Calculated properties

Calculations on a 2D sheet of 3R-tungsten disulfide (2L) with PBE+D3(BJ) yield a mean distance to the nearest neighbour of 2.409 Å, a height between the outermost atoms of 9.220 Å and a mean spacing of the layers of 6.068 Å.
Calculations on NbTaC<sub>2</sub> (11-20) (space group R-3m, rhombohedral) (7.9-Å-thick slab) with DFT (PBE) yield a mean distance to the nearest neighbour of 2.153 Å, a distance between the film's outermost nuclei of 6.339 Å and a shortest distance between two atoms of 2.082 Å.
With DFT (PBEsol), we obtain for NiFeP<sub>4</sub> (110) (space group P2/m, monoclinic) (7.5-Å-thick slab) (remark: doubtful) a mean distance to the nearest neighbour of 2.161 Å, a distance between the film's outermost nuclei of 5.570 Å and a shortest distance between two atoms of 2.106 Å.
With DFT (PBEsol), we obtain for RbCsO<sub>2</sub> (100) (space group Imm2, orthorhombic) (6.3-Å-thick slab) a mean distance to the nearest neighbour of 2.158 Å, a distance between the film's outermost nuclei of 4.236 Å and a shortest distance between two atoms of 1.497 Å.